Simulation summary

Task: estimate the HSE06@PBE result for the (100) surface of ordered Hf₀.₅Zr₀.₅O₂ [Pmmn, orthorhombic] (7.1 Å film).
Answer: IP 7.0 eV

Task: estimate the DFT (LDA) result for the (001) surface of B1 lithium chloride (10.1 Å film).
Answer: IP 7.2 eV

Task: estimate the DFT (LDA) result for a (100)-cut slab of In₂NP (about 8 Å thick (on the ordered crystal's own axes)).
Answer: IP 5.6 eV

Task: estimate the DFT-PBE result for the (10-10) surface of wurtzite magnesium telluride (4.0 Å film).
Answer: IP 5.8 eV

Task: estimate the DFT-PBEsol result for the (010) surface of AlInGa4As6 [Cm] (6.1 Å film).
Answer: IP 5.2 eV

Q: What does HSE06@PBE give for the (10-10) surface of Li6SbAs [R-3m] (6.5 Å film)?
A: The IP is 3.7 eV.

Q: What does DFT-PBEsol give for the (11-20) surface of Al₃As₂Sb [P3m1, trigonal] (10.3 Å film)?
A: The IP is 5.1 eV.

Q: What does DFT-PBEsol give for the (010) surface of Zn₃STe₂ [Cm, monoclinic] (12.6 Å film)?
A: The IP is 5.3 eV.

Task: estimate the DFT (LDA) result for a 2D form of Zr₃S₄Se₂.
Answer: IP 6.1 eV

Q: What does DFT-PBE give for the (11-20) surface of cadmium zinc selenide (CdZn₂Se₃) [P3m1, trigonal] (6.2 Å film)?
A: The IP is 5.7 eV.

Task: estimate the HSE06@PBE result for the (11-20) surface of alpha-NaFeO2-type SrHfN₂ (4.9 Å film).
Answer: IP 3.3 eV

Task: estimate the DFT-PBEsol result for the (11-20) surface of ordered ZnS₀.₄Se₀.₄Te₀.₂ [R3m, rhombohedral] (4.0 Å film).
Answer: IP 5.8 eV